First-principles data

Mg (0001)/monolayer MoTe2 / r²SCAN+rVV10 with HSE06 band edges (remark: this method failed a lab check: a barrier's change between two contacts, against spectra) / electron barrier: 0.474 eV / hole barrier: 0.902 eV
P4_2/mnm RuO2 (101)/P2_1/c ZrO2 (110) / r²SCAN+rVV10 with HSE06 band edges (remark: this method failed a lab check: a barrier's change between two metals on one substrate) / electron barrier: 2.80 eV / hole barrier: 2.40 eV
Cmcm Hf3AlN (021)/P-42_1m BaS3 (001) / r²SCAN+rVV10 with HSE06 band edges (remark: this method failed a lab check: a barrier's change between two metals on one substrate) / electron barrier: 0.281 eV / hole barrier: 2.17 eV
AuAl2/InGaP2 (001) / r²SCAN with HSE06 band edges (remark: this method failed a lab check: a barrier's change between two contacts on one III–V crystal; this method failed a lab check: a barrier's change between two nitrides or other such compounds on Si or Ge) / electron barrier: 0.787 eV / hole barrier: 0.946 eV
Pm-3m NbIr3 (100)/P-43m Cu3VSe4 (100) / r²SCAN+rVV10 with HSE06 band edges (remark: this method failed a lab check: a barrier's change between two metals on one substrate) / electron barrier: 0.539 eV / hole barrier: 1.16 eV
Ni2Si/Ga2AsP (110) / r²SCAN with HSE06 band edges (remark: this method failed a lab check: a barrier's change between two contacts on one III–V crystal; this method failed a lab check: a barrier's change between two nitrides or other such compounds on Si or Ge) / electron barrier: 0.982 eV / hole barrier: 0.825 eV
P4/mmm Sr2Nb5O9 (001)/P-4m2 AlGaAs2 (100) [zincblende (110)] / r²SCAN+rVV10 with HSE06 band edges (remark: this method failed a lab check: a barrier's change between two metals on one substrate) / electron barrier: 0.374 eV / hole barrier: 1.38 eV
Im-3m Nb (111)/P-1 In4Sn3O12 (001) / r²SCAN+rVV10 with HSE06 band edges (remark: this method failed a lab check: a barrier's change between two metals on one substrate) / electron barrier: -0.805 eV / hole barrier: 3.58 eV
AlF3 (01−12) covered by Ir (111) / r²SCAN+rVV10 with HSE06 band edges / electron barrier: 2.46 eV
Ca5Si3 on Si(110) / r²SCAN with HSE06 band edges / electron barrier: 0.598 eV / hole barrier: 0.521 eV
Pd (110)/monolayer ZrS2 / r²SCAN+rVV10 with HSE06 band edges (remark: this method failed a lab check: a barrier's change between two contacts, against spectra) / electron barrier: 0.606 eV / hole barrier: 1.38 eV
I4/mmm TaNi2(110) on P-3m1 SrMg2As2(0001) / r²SCAN+rVV10 with HSE06 band edges (remark: this method failed a lab check: a barrier's change between two metals on one substrate) / electron barrier: 0.867 eV / hole barrier: 0.992 eV
Fm-3m Ir (100)/I-42d MgGeAs2 (001) / r²SCAN+rVV10 with HSE06 band edges (remark: this method failed a lab check: a barrier's change between two metals on one substrate) / electron barrier: 1.10 eV / hole barrier: 0.418 eV
P4/mmm TiAl (101)/Cmcm MgTi2O5 (001) / r²SCAN+rVV10 with HSE06 band edges (remark: this method failed a lab check: a barrier's change between two metals on one substrate) / electron barrier: 0.533 eV / hole barrier: 3.92 eV
Cu(001) on ZrO2(−111) (baddeleyite structure) / r²SCAN+rVV10 with HSE06 band edges / electron barrier: 1.44 eV; vs measured: Cu on ZrO2: Schottky barrier for electrons 3.25 eV (ALD film on (100) Si, internal photoemission)
P6/mmm SrAg5 (0001)/P3_121 AlAsO4 (0001) / r²SCAN+rVV10 with HSE06 band edges (remark: this method failed a lab check: a barrier's change between two metals on one substrate) / electron barrier: 0.645 eV / hole barrier: 5.59 eV
R-3m PtTe (0001)/Fm-3m RbH (110) / r²SCAN+rVV10 with HSE06 band edges (remark: this method failed a lab check: a barrier's change between two metals on one substrate) / electron barrier: 3.22 eV / hole barrier: 0.683 eV
P6/mmm AlB2 (0001)/4H SiC (10-10) / r²SCAN+rVV10 with HSE06 band edges (remark: this method failed a lab check: a barrier's change between two metals on one substrate) / electron barrier: 1.84 eV / hole barrier: 1.30 eV
Ni2Si/ZnS (110) / r²SCAN with HSE06 band edges (remark: this method failed a lab check: a barrier's change between two contacts on one III–V crystal; this method failed a lab check: a barrier's change between two nitrides or other such compounds on Si or Ge) / electron barrier: 1.27 eV / hole barrier: 2.09 eV
Fm-3m Al (111)/Fddd RuGa2 (111), lattice match 3 / r²SCAN+rVV10 with HSE06 band edges (remark: this method failed a lab check: a barrier's change between two metals on one substrate) / electron barrier: 0.794 eV / hole barrier: -0.205 eV
polar orthorhombic hafnia-type ZrO2 (100) covered by TiN (001) / r²SCAN+rVV10 with HSE06 band edges / electron barrier: 1.30 eV; vs measured: TiN on ZrO2: Schottky barrier for electrons 2 eV (film, in ZrO2/SrO/ZrO2 capacitor stack, approximate, internal photoemission)
Pm-3m SrHg(110) on F-43m SiGe(110), fit 2 / r²SCAN+rVV10 with HSE06 band edges (remark: this method failed a lab check: a barrier's change between two metals on one substrate) / electron barrier: 0.915 eV / hole barrier: 0.0937 eV
CaZrO3 (001) covered by Co (0001) / r²SCAN+rVV10 with HSE06 band edges / electron barrier: 1.75 eV
Fm-3m ScSb(100) on Ia-3d Y3Al5O12(100) / r²SCAN+rVV10 with HSE06 band edges (remark: this method failed a lab check: a barrier's change between two metals on one substrate) / electron barrier: 1.89 eV / hole barrier: 4.36 eV
I4/mcm CoSn2 (101)/Fd-3m MgRh2O4 (110) / r²SCAN+rVV10 with HSE06 band edges (remark: this method failed a lab check: a barrier's change between two metals on one substrate) / electron barrier: 1.92 eV / hole barrier: 1.20 eV
Pnma NiSi (111)/R-3m LaCuO2 (01-12) / r²SCAN+rVV10 with HSE06 band edges (remark: this method failed a lab check: a barrier's change between two metals on one substrate) / electron barrier: 1.10 eV / hole barrier: 2.72 eV
Yb/Cd2SeTe (001) / r²SCAN with HSE06 band edges (remark: this method failed a lab check: a barrier's change between two contacts on one III–V crystal; this method failed a lab check: a barrier's change between two nitrides or other such compounds on Si or Ge) / electron barrier: -0.447 eV / hole barrier: 1.54 eV
Fm-3m Au (111)/P-31m SrSb2O6 (10-11) / r²SCAN+rVV10 with HSE06 band edges (remark: this method failed a lab check: a barrier's change between two metals on one substrate) / electron barrier: 1.58 eV / hole barrier: 3.27 eV
Fm-3m Al (100)/Pm-3m SrZrO3 (100) / r²SCAN+rVV10 with HSE06 band edges (remark: this method failed a lab check: a barrier's change between two metals on one substrate) / electron barrier: 0.215 eV / hole barrier: 4.63 eV
Fm-3m Al (111)/C2/c Al2Ge2O7 (100) / r²SCAN+rVV10 with HSE06 band edges (remark: this method failed a lab check: a barrier's change between two metals on one substrate) / electron barrier: 1.80 eV / hole barrier: 3.86 eV
AgMg(110) on Li-ended LiAlO2(101) (γ-LiAlO2 structure) / r²SCAN+rVV10 with HSE06 band edges / electron barrier: 2.39 eV
V/AlSb (001) / r²SCAN with HSE06 band edges (remark: this method failed a lab check: a barrier's change between two contacts on one III–V crystal; this method failed a lab check: a barrier's change between two nitrides or other such compounds on Si or Ge) / electron barrier: 1.00 eV / hole barrier: 0.571 eV